With r2SCAN on PBEsol geometries, we obtain for amorphous Ta72Si18N10 (melt-quenched) (remark: a learned potential made the glass) a total DOS per atom at the Fermi energy of 0.52 states/(eV atom).
Calculations on an O vacancy near the interface of amorphous Al2O3 on amorphous InGaZnO4 (1.2 Å into the amorphous Al2O3 from interface 1) with DFT-HSE06 (remark: one site in one model; one charge is only metastable; the defect moves or rebonds away from this site; includes a wider rearrangement of the stack; a lower structure may be missing; this method missed its lab check) yield a (+2/+1) charge transition level above the a-InGaZnO4 VBM of 4.45 eV and a (+2/0) charge transition level above the a-InGaZnO4 VBM of 3.41 eV.
With ωB97M-V/C-PCM//B3LYP-D4, we obtain for the OH⁻-induced splitting of the Si–N bond of the water-solvated silicon nitride cluster SiF3-NHSiF3 (3 additional explicit H₂O, etchant at 1 mol L⁻¹, associative reaction path) (remark: this method missed its lab check; ωB97M-V's Si-N barriers are far below those from measured etch rates) an activation free energy at 25 °C (largest rise from the reactants or any earlier minimum) of 84.6 kJ/mol and a log10 of the per-bond transition state theory rate in s⁻¹ at 25 °C in 1 M etchant of -2.0.
Calculations on an O atom (bonded to 4 In; 3.60 Å from the defect) at an O vacancy holding one H (charge +1; as H on metal; the missing O was bonded to 4 In; nearest metals In at 1.9 Å, In at 2.4 Å, In at 2.4 Å, In at 2.8 Å and Zn at 3.5 Å) in a-InZnO (In:Zn = 2:1) with DFT-r2SCAN (remark: not checked against measurements; a learned potential made the glass; without the cell's charged background, about 0.2 eV higher per unit of positive charge; with the core hole its sign may differ) yield an initial-state O 1s core-level shift (CLS) from the mean O binding energy in the defect-free film of 0.38 eV and an initial-state ΔBE(O 1s) vs. the same atom without the defect of 0.08 eV.
Calculations on an O atom (neighbours Ga at 1.91 Å (which has 5 O), Ga at 1.93 Å (5 O), Ga at 1.94 Å (5 O)) in a-InGaO (In:Ga = 1:5) (melt-quench model no. 8, without defects, 1 eV smearing, energy calibration from the experimental ZnO peak position) with r2SCAN with half a core hole (remark: such values missed their lab check; a learned potential made the glass) yield an energy of the 5th of 5 peaks in the oxygen K-edge X-ray absorption spectrum of 547.3 eV.
Calculations on a lithium interstitial complexed with a gallium-on-silicon substitution in alpha-quartz silicon dioxide in P3_221 (charge 0, atom: Li with 4 O at 1.91 to 2.00 Å and 1 Si at 2.61 Å, part of the defect) with HSE06 ΔSCF on r2SCAN geometries (remark: such values missed their lab check, which had only other elements) yield a Li 1s XPS chemical shift vs. interstitial Li (q = +1) of -1.62 eV.
Calculations on the reaction TiCl3* → TiCl2* + Cl* (further dissociation; following TiCl4 → TiCl3* + Cl*; the grafted Ti is bonded to one N of the surface) on bare TiN film surface, (100) orientation (in-plane supercell area 1.16 nm²) with r2SCAN+rVV10 (remark: not checked against measurements) yield a Δ_rE of 0.90 eV and a ΔE_r to the product at the lowest-energy site found of 0.71 eV.
With DFT-r2SCAN, we obtain for an In atom (bonded to 6 O; 2.99 Å from the defect) at interstitial H (charge -1; as a hydroxyl; nearest metals Ga at 2.4 Å, Ga at 2.4 Å, In at 3.0 Å, In at 3.0 Å and Zn at 3.3 Å) in amorphous InGaZnO_x (In/Ga/Zn molar ratio 3/1/1) (remark: such values missed their lab check, which had only other elements; a learned potential made the glass; metals trap two of the electrons, and in HSE06 such forms are almost never as stable as charge +1; includes a lasting rearrangement of the glass) a ¹¹⁵In nuclear quadrupole coupling constant (C_Q) of -159 MHz and an asymmetry parameter of the nuclear quadrupole interaction of 0.78.
With DFT-r2SCAN, we obtain for a phosphorus interstitial in magnesium aluminum oxide spinel in Fd-3m (remark: this charge state isn't settled) a phosphorus Bader net charge at a total defect charge of +3 of 2.27 e, a phosphorus Bader net charge at a total defect charge of 0 of -0.05 e and a phosphorus Bader net charge at a total defect charge of -1 of -0.75 e.
With binary-encounter-Bethe (BEB) theory on G0W0 levels//ωB97X-D3(BJ), we obtain for gaseous RuI(CO)4 (name: tetracarbonyliodoruthenium) (remark: not checked against measurements) a peak electron-impact total ionization cross section (TICS) of 22.7 Å² and an electron energy at the peak of the ionisation cross section of 78 eV.
With PBEsol on rescaled r2SCAN geometries, we obtain for a substrate-free layer, 0.65 nm thick, parallel to the (0001) plane of osmium in P6_3/mmc (3-atomic-layer slab, ordered Cl adsorption on the top side at a coverage of 7.7 × 10¹⁴ atoms/cm², conduction along [11-20] at 300 K) (remark: not checked against measurements; the adsorbed atoms are so close that they probably repel and overlap) a conductance per unit width in the ballistic limit (Fermi energy shifted by -0.2 eV) of 9.54 G₀/nm, a conductance per unit width in the ballistic limit (Fermi energy shifted by -0.1 eV) of 9.32 G₀/nm, a conductance per unit width in the ballistic limit (Fermi energy shifted by +0.1 eV) of 9.38 G₀/nm and a conductance per unit width in the ballistic limit (Fermi energy shifted by +0.2 eV) of 9.60 G₀/nm.
With DFT-HSE06, we obtain for a zinc-on-tin substitution complexed with a nitrogen-on-oxygen substitution in cassiterite (stannic oxide) (charge 0, spin 1/2, about C1 symmetry, nucleus: Zn with 5 O at 1.92 to 2.22 Å, part of the defect, 2.46 Å from the atom with the most spin) (remark: the isotropic part lacks core polarization) an isotropic hyperfine coupling constant of ⁶⁷Zn of -10.6 MHz and a ⁶⁷Zn anisotropic hyperfine constant b (A∥ = a + 2b) of -1.84 MHz.
With rev-vdW-DF2, we obtain for the reaction CHNH2* → CNH2* + H* on Co/Si-terminated CoSi2(110) (remark: not checked against measurements) a ΔE_rxn (species adsorbed separately) of 0.47 eV.
With HSE06 ΔSCF, we obtain for a Si atom (bonded to 3 O at 1.60 to 1.62 Å and 1 Si at 2.37 Å; 1.3 Å from the defect's centre; 4.1 Å into the amorphous SiO2 from the interface) at an O vacancy (charge 0; 3.1 Å into the amorphous SiO2 from the interface) in a stack of amorphous Al2O3/amorphous SiO2 heterostructure (remark: atoms' shifts narrowly missed their lab check; one small model of the interface; the frozen core made Si's shifts 12% too large in test molecules) a Si 2p core-electron binding energy shift (ΔCEBE), zeroed at the interior average of the amorphous SiO2 film without the defect of -0.67 eV.
Calculations on Au_Ta at the 1/2⟨111⟩ screw dislocation in tantalum metal in Im-3m (dislocation with b = 1/2⟨111⟩ lying along ⟨111⟩, defect–image distance 8.5 Å along the line) with DFT-PBEsol yield a nearest-neighbor distance of Au in the bulk of 2.86 Å and a Löwdin atomic charge on Au (bulk) of 0.71 e.
Calculations on the reaction Al(CH3)3(g) → Al(CH3)2* + CH3* (dissociative adsorption; Al(CH3)2 goes to the N atom and CH3 to the Al atom) at two top atoms that face each other across a trough (bare Al and bare N) on bare AlN(10-10) surface (in-plane supercell area 1.23 nm²) with rev-vdW-DF2//r2SCAN+rVV10 (remark: not checked against measurements) yield a precursor-state adsorption energy before reaction (negative = bound) of -2.71 eV and an overall reaction energy, from the separated reactants to the product of -3.03 eV.
Calculations on the decomposition of Si2H6* to SiH3SiH2* + H* over silicon-terminated Mo3Si(110) with preadsorbed oxygen (17.0 atoms/nm²) (slab cell with a surface area of 1.35 nm²) with rev-vdW-DF2 (remark: this method missed its lab check on clean surfaces' barriers; the surface itself rearranges; the layer rearranges into a lower form than its reference; it may split as it lands; the layer has a lower arrangement that the search missed; the barrier may be too high, as the path starts above the reactants' lowest state; counts from the reactant's rearranged layer; the top may be too high, as its layer is in a higher form than the reactant's; the search may have missed a lower arrangement of the layer; may include a further rebuilding of the surface) yield an activation energy (E_a) relative to the adsorbed reactant state of 4.24 eV.
Calculations on F⁻-induced rupture of the Si–Si bond in the model silicon cluster SiH(SiH3)(OH)-SiH3 in water with NH4⁺ present (3 additional explicit water molecules, 1 M preassociated etchant, associative pathway) with LC-ωPBE-D3(BJ)/SMD//B3LYP-D4 (remark: this method missed its lab check) yield an activation free energy at 25 °C (largest rise from the reactants or any earlier minimum) of 78.5 kJ/mol and a decadic logarithm of the Eyring–Polanyi rate per bond in s⁻¹ at 25 °C with the pre-formed etchant complex at 1 mol dm⁻³ of -1.0.
With DFT-HSE06, we obtain for an oxygen-on-fluorine substitution in cubic calcium fluoride (N↑ − N↓ equivalent to 0 μB at q = +1 and 1 μB at q = 0) a ΔQ (+1/0) of 5.69 amu^½ Å and a ΔR_max between charge states +1 and 0 of 0.95 Å.
With DFT-PBEsol, we obtain for the band of the bend of GeH bonded to Ge and two Si (2 modes per cell) at the reacting site before the step Br* + H* → HBr(g) (at the two atoms of one dimer (Ge-Br and Ge-H)) on Si(001)-2×1 with all other surface sites capped by H (2.4 nm² per periodic cell) a harmonic band position averaged over modes with intensities as weights of 535 1/cm.
Calculations on the gas-phase ligand exchange RhCl3 + In(CH3)3 → Rh(CH3)Cl2 + In(CH3)2Cl with collision theory for hard spheres 5 Å across (remark: not checked against measurements; no saddle was found, and the real rate may be far lower; needs a change of spin, so may be far slower; the pair may be trapped as a complex) yield an upper bound on log10(k_∞/cm³ molecule⁻¹ s⁻¹) on the triplet surface at 100 °C of -9.6, an upper bound on log10(k_∞/cm³ molecule⁻¹ s⁻¹) on the triplet surface at 200 °C of -9.6, an upper bound on log10(k_∞/cm³ molecule⁻¹ s⁻¹) on the triplet surface at 300 °C of -9.5 and an upper bound on log10(k_∞/cm³ molecule⁻¹ s⁻¹) on the triplet surface at 400 °C of -9.5.
With rev-vdW-DF2, we obtain for the reaction RuCp2* → Ru(cyclo[CCHCHCHCH])(Cp)* + H* on Al-terminated RuAl(100) precovered with 3.1 CH3CH(CH2)CH3 per nm² (slab cell with a surface area of 1.61 nm²) (remark: this method missed its lab check on clean surfaces' barriers; the saddle has no imaginary mode on a rigid slab) an activation energy (E_a) relative to the adsorbed reactant state of 1.32 eV, an E_a,app (from the gas-phase reactant) of 0.69 eV and a TS energy shift, covered minus clean surface, gas-referenced of 0.26 eV.
With PBEsol on r2SCAN geometries, we obtain for Mg on Ru's site in amorphous Ru50Ti50 (mean over sites) (remark: the same calculation in r2SCAN missed its lab check; a learned potential made the glass; only 2 sites gave a value; sites were chosen for an easy hop of the host's atom) a vacancy-hop activation energy relative to Ru self-diffusion (migration barrier difference minus binding energy) of -0.18 eV.
With DFT-HSE06, we obtain for Mg on Si's site next to O on C's site in 4H-SiC in P63mc (in its lowest form at each charge) (remark: not checked against measurements) a relaxation volume ΔV_rel of the 0 charge state of 4.2 Å3, a dE_f/dε for biaxial strain in the (001) plane, tension positive, q = 0 of -135 meV/%, a minimum ∂E_form/∂ε over orientations, uniaxial tension along [100] with lateral relaxation, charge state 0 of -57 meV/% and a strain sensitivity of the defect formation energy under [100] uniaxial tensile stress, signed maximum over orientations (q = 0) of -47 meV/%.
Calculations on a bilayer of BiTeBr (Br-Bi-Te from the bottom) on BiTeBr (Te-Bi-Br from the bottom) in AbC BcA stacking (atomic planes listed from the bottom, A/B/C for anions and a/b/c for cations) with rev-vdW-DF2 (remark: not checked against measurements) yield a vacuum-aligned VBM (upper-side vacuum) of -5.833 eV and a vacuum-aligned CBM (top-side vacuum reference) of -4.318 eV.
With unimolecular rate theory on PBE0-D3(BJ), we obtain for gaseous Zn(C2H5)2 (N2 bath gas at 100 Pa, reactant at 10 Pa) (remark: the same calculation in ωB97M-V missed its lab check on main-group rates; faster routes may be missing) a log10 of the total first-order rate constant for one-step unimolecular decomposition, in s⁻¹, at 100 °C of -13.6, a log10 of the total first-order rate constant for one-step unimolecular decomposition, in s⁻¹, at 200 °C of -8.0, a log10 of the total first-order rate constant for one-step unimolecular decomposition, in s⁻¹, at 300 °C of -4.0, a log10 of the total first-order rate constant for one-step unimolecular decomposition, in s⁻¹, at 400 °C of -0.7 and a decomposition temperature at a total one-step unimolecular rate of 0.01 s⁻¹ of 360 °C.
With PBEsol on r2SCAN+rVV10 geometries, we obtain for a short-circuited Mo(110)/Hf0.5Zr0.5O2(001)/Mo(110) capacitor with a polar Pca2_1 film (8 cation planes thick, ordered alloy, bcc Mo strained to fit the film, abrupt single-domain model, polarization counted from cubic fluorite, with 1/2 N added for each outermost cation at its top interface, at the bottom electrode) (remark: the same calculation in r2SCAN+rVV10 missed its lab check; includes any change in the interface's bonding) a change in electron Schottky barrier height on polarization reversal (P away from minus toward the electrode) of -0.04 eV.
With r2SCAN+rVV10, we obtain for a neutral Mg atom on Ga's site in clean GaAs(001)-β2(2×4) (2.55 nm² cell) (remark: this method missed its lab check; a carrier lies partly on the slab's underside; may include the trapping of the dopant's carrier) a sixth-to-second-layer segregation energy for the fourfold site, negative if favorable of 0.05 eV, an E_seg, 6th → 2nd atomic layer (3-fold site), negative if favorable of -0.27 eV and a fourth-layer segregation energy, referenced to the sixth layer, negative if favourable of -0.31 eV.
With ωB97M-V//ωB97X-D3(BJ), we obtain for the gas-phase ligand exchange AlH(C2H5)2 + AlH3 → AlH2(C2H5) + AlH2(C2H5) (remark: not checked against measurements) a Δ_rH(298 K) of 0.1 kJ/mol, a reaction free energy ΔG at 100 °C and 1 bar of -9.9 kJ/mol, a reaction free energy ΔG at 200 °C and 1 bar of -13.0 kJ/mol, a reaction free energy ΔG at 300 °C and 1 bar of -16.2 kJ/mol and a reaction free energy ΔG at 400 °C and 1 bar of -19.5 kJ/mol.
Calculations on the post-reaction complex for the gas-phase ligand metathesis TaF5 + SiCl(CH3)3 → TaClF4 + SiF(CH3)3 (in the singlet electronic state) with PW6B95-D3(BJ)//ωB97X-D3(BJ) (remark: not checked against measurements) yield an enthalpy relative to the separated reactants at 298 K of -76.7 kJ/mol.
With binary-encounter-Bethe (BEB) theory on Hartree-Fock orbitals with an ωB97M-V threshold, we obtain for gaseous Ga(NHMe) (name: (methylamido)gallium) (remark: this method missed its lab check) a peak electron-impact total ionization cross section (TICS) of 8.95 Å².
Calculations on a Zn atom (bonded to 4 O; 3.87 Å from the defect) at an O vacancy (charge +2; the missing O was bonded to 1 Ga and 3 Zn; nearest metals Zn at 2.3 Å, Zn at 2.5 Å, Zn at 2.6 Å, Ga at 2.8 Å and Zn at 3.2 Å) in amorphous InGaZnO_x (In/Ga/Zn molar ratio 1/3/6) with DFT-r2SCAN (remark: not checked against measurements; a learned potential made the glass; includes a lasting rearrangement of the glass; without the cell's charged background, about 0.2 eV higher per unit of positive charge; with the core hole its sign may differ) yield an initial-state Zn 1s core-level shift (CLS) from the mean Zn binding energy in the defect-free film of 0.41 eV and an initial-state ΔBE(Zn 1s) vs. the same atom without the defect of 0.11 eV.